[MACE-MPA-0 (machine-learned potential)] filled skutterudite CeRu4P12, at 2 GPa: lowest ω_opt(Γ) (< 0 if imaginary) = 86.82 cm-1
[PBEsol+D3(BJ)-ATM] ordered W0.5Mo0.5SSe (P-6m2): lowest ω_opt(Γ) (< 0 if imaginary) = 36.02 cm-1
[SevenNet-l3i5 (machine-learned potential)] NaAg2NbS4 (I-42m): lowest ω_opt(Γ) (< 0 if imaginary) = 39.24 cm-1
[PBE] wurtzite InP (P63mc): lowest ω_opt(Γ) (< 0 if imaginary) = 53.67 cm-1